Simulation summary

| Compound | Case | Method | Remark | Result |
|---|---|---|---|---|
| Ru-for-Ni substitution in amorphous Ni50Zr50 | mean over sites | PBEsol on r²SCAN geometries | the same calculation in r2SCAN missed its lab check; a learned potential made the glass; only 1 site gave a value; sites were chosen for an easy hop of the host's atom | relative activation energy for vacancy hopping vs Ni (barrier difference less binding) 0.05 eV |
| bare NiAl(110) | F atom (bonded to 2 Al of the surface; one of 2 alike) of reacted F2 (split into 2 × F (on Al)), coverage 1.08 per nm² | r²SCAN ΔSCF on r²SCAN+rVV10 geometries | its lab check passed, but had no case like this; other products may be lower | F 1s core-level binding energy relative to EF (calibrated against one experimental peak) 684.95 eV |
| a-In–Ga–Zn–O with cation ratio In:Ga:Zn = 4:1:1 | Ga atom (bonded to 5 O; 3.08 Å from the defect) at interstitial H (charge +1; as a hydroxyl; nearest metals Ga at 2.4 Å, In at 2.7 Å, In at 2.7 Å, Ga at 2.9 Å and Ga at 3.1 Å) | DFT-r2SCAN | such values missed their lab check; a learned potential made the glass | ⁷¹Ga quadrupole coupling C_Q (eQV_zz/h) 6.3 MHz; asymmetry ηQ of the quadrupole coupling tensor 0.49 |
| dissociation of an isolated InI2 molecule into InI and I⁻ upon capture of a free electron | - | CCSD(T)//ωB97X-D3(BJ) | not checked against measurements | thermodynamic threshold energy at 0 K -2.04 eV |
| clean (0001) surface of cobalt | N atom (bonded to 2 H and C, and to Co of the surface) of intact adsorbed aniline, coverage 1.19 per nm² | PBEsol ΔSCF on r²SCAN+rVV10 geometries | not checked against measurements | core-level N 1s binding-energy shift (relative to N bonded to 2 H and C in gaseous aniline, after adding the adsorbate-free surface's work function) 0.18 eV |
| antipolar Pbca phase of HfO2 with In substituted on 18.8% of the cation sites and 4.69% of the O sites vacant for charge compensation | stress-free, one quasi-random Hf26In6O61 cell | HSE06 on r²SCAN+rVV10 geometries | not checked against measurements | calculated band gap (counting any defect levels) 4.50 eV |
| rock-salt magnesia | nitrogen incorporated on the oxygen sublattice, neutral, 1 unpaired electron | DFT-r2SCAN | - | on-site force constant of N along the softest direction 12.8 eV/Å²; on-site IFC of N (intermediate axis) 14.7 eV/Å²; on-site force constant of N along the stiffest direction 14.7 eV/Å² |
| gas-phase dissociation AlCl2(SMe)⁺ → AlCl(SMe) + Cl⁺ | - | ωB97M-V//ωB97X-D3(BJ) | not checked against measurements | dissociation energy at 0 K 8.74 eV |